- Si self-diffusion along the Σ7 (321)[-111] symmetric tilt grain boundary in diamond-cubic Si, Q = 0: r²SCAN (remark: not checked against measurements) Si vacancy migration energy along [-111] 2.47 eV, Si vacancy migration energy along [1-45] 2.47 eV, activation energy for Si self-interstitial migration along [-111] 1.48 eV, activation energy for Si self-interstitial migration along [1-45] 1.58 eV